{"compound": "ordered Sn₀.₅Ge₀.₅S", "space_group": "Pmn2₁, No. 31", "system": "+1.5% shear, axes [001] and [010]", "method": "LDA", "directional harmonic mean hole mass ⟨1/m_h*⟩⁻¹ [m₀]": 0.301}
{"compound": "zirconium germanate", "space_group": "R3̄m, No. 166", "system": "+3.6% shear, axes [11̄00] and [0001]", "method": "PBEsol", "electron effective mass [m₀]": 0.80}
{"compound": "M'-YTaO4", "space_group": "P2/c", "method": "PBEsol", "smallest separation between any tantalum atom and another atom [Å]": 1.870}
{"compound": "MgZn₂Te₃", "space_group": "P6₃mc, No. 186", "system": "at the lattice parameters of CdZn₂Te₃", "method": "MACE-MPA-0 (machine-learned potential)", "remark": "without LO-TO splitting", "highest-frequency Γ mode without LO–TO splitting [cm-1]": 253}